Simulation summary

When the initial uptake of Mo(CO)6 after the inhibitor pivalic acid (100 Pa; a full layer wherever it stays) on bare Mo(110) versus amorphous Si3N4 with 4.3 NH2 and 4.3 NH per nm² (precursor at 10 Pa) is calculated with transition-state theory on r²SCAN+rVV10 (no better than guessing on published processes) (remark: this method missed its lab check on sticking probabilities; first steps on ideal surfaces, not a film's selectivity; one patch of a glass that a learned potential made; the slab has a lower form; this approach missed its lab check on selectivity; uptake on Mo(110) is rough; uptake on Si3N4 is rough), the log10 of the relative uptake rate on Mo(110) versus Si3N4 at 250 °C is -2.9 and the log10 of the relative uptake rate on Mo(110) versus Si3N4 at 350 °C is -2.0.